DFT results

| Crystal | Symmetry | System | Theory | Remark | Surface energy γ [J m-2] |
|---|---|---|---|---|---|
| PtSiS3 | C2/m | (201) surface | r2SCAN+rVV10 | - | 0.2 |
| NaTe$_{4}$YZn$_{2}$ | P$\bar{3}$m1 | (01$\bar{1}$3) facet | r2SCAN+rVV10 | - | 0.5 |
| BaBeSi | P6$_{3}$/mmc | (11$\bar{2}$4) facet | r2SCAN | - | 0.7 |
| InPt$_{3}$Sb$_{2}$Y$_{3}$ | Imm2 | (0 1 1) facet | r2SCAN | - | 1.2 |
| YSbO4 | P2/c | (10-1) surface | r2SCAN | - | 1.2 |
| B$_{2}$MoS$_{4}$ | R3m | (0001) facet | r2SCAN+rVV10 | - | 0.2 |
| GeN$_{2}$SeSr$_{6}$ | Pmn2$_{1}$ | (1 0 2) facet | r2SCAN | may be polar | 0.7 |
| B$_{6}$H$_{11}$N$_{5}$O$_{7}$ | P$\bar{1}$ | (0 0 1) facet | r2SCAN+rVV10 | perhaps lowered by a distortion | 0.2 |
| AgZn2BO4 | I-42m | (103) surface | r2SCAN | - | 0.9 |
| As$_{2}$SSb$_{2}$Te$_{5}$ | R3m | (0001) facet | r2SCAN+rVV10 | - | 0.2 |
| Cu$_{5}$SnTh | Pnma | (2 0 1) facet | r2SCAN+rVV10 | - | 1.7 |
| Ba$_{2}$O$_{4}$Y | I4/mmm | (1 0 2) facet | r2SCAN | - | 0.3 |
| Ge$_{4}$Pb$_{3}$SnTe$_{8}$ | R3m | (12$\bar{3}$2) facet | r2SCAN+rVV10 | - | 0.4 |
| Re$_{4}$Ta$_{5}$V | P4/mmm | (1 1 1) facet | PBEsol | - | 3.4 |
| Sn7GeO16 | Immm | (010) surface | r2SCAN | - | 1.3 |
| Zr3S4 | Cmmm | (201) surface | r2SCAN | - | 0.6 |